DFT results

When La2TiNiO6 (space group P4/mmm) is calculated with CHGNet 0.3.0 (machine-learned potential), the bulk elastic modulus is 164 GPa.
When SnGe2Si3N8 (space group Pm) is calculated with PET-OMat-S (machine-learned potential), the bulk elastic modulus is 152 GPa.
We ran CHGNet 0.3.0 (machine-learned potential) on TaSTe (space group F-43m) (remark: doubtful: the cell is unstable against strain in DFT) and found that its bulk elastic modulus is 23 GPa.
We ran SevenNet-0 (machine-learned potential) on LaAuSi (space group I4_1md) and found that its bulk elastic modulus is 89 GPa.
We ran PBEsol on Th3Al2 (space group P4/mbm) and found that its bulk elastic modulus is 70 GPa.
When In2AlAs3 (space group P3m1) is calculated with PBEsol, the bulk elastic modulus is 60 GPa.
We ran PBEsol on Ta2I (space group C2/m) and found that its bulk elastic modulus is 113 GPa.
When zinc blende gallium(III) antimonide (space group F-43m) is calculated with r2SCAN+rVV10, the bulk elastic modulus is 54 GPa. Experiment gives GaSb (F-43m) a bulk modulus of 56.1 GPa (4-coordinated).
We ran r2SCAN on WSn2 (space group P6422) and found that its bulk elastic modulus is 146 GPa.
We ran PET-OMAD-S (machine-learned potential) on TiTaGe2 (space group Pmm2) and found that its bulk elastic modulus is 149 GPa.
We ran BLYP on LuGa3 (space group Pm-3m) and found that its bulk elastic modulus is 52 GPa.
We ran r2SCAN on fcc metallic silver and found that its bulk elastic modulus is 103 GPa. Experiment gives it a bulk modulus of 105 GPa (adiabatic).
When ordered Ga0.25In0.75N (space group P-43m) is calculated with PET-OMAD-S (machine-learned potential), the bulk elastic modulus is 141 GPa.
When face-centered cubic gold is calculated with PBEsol, the bulk elastic modulus is 176 GPa. In experiments on Au (Fm-3m), the bulk modulus is 167 GPa (fcc, 298 K).
We ran PET-OMat-S (machine-learned potential) on TaNb3C2N2 (space group Cm) and found that its bulk elastic modulus is 233 GPa.
When B3P2N (space group Cmc2_1) is calculated with SevenNet-l3i5 (machine-learned potential) (remark: doubtful: it relaxed to a cell whose proportions differ from the given one's by over 8%), the bulk elastic modulus is 177 GPa.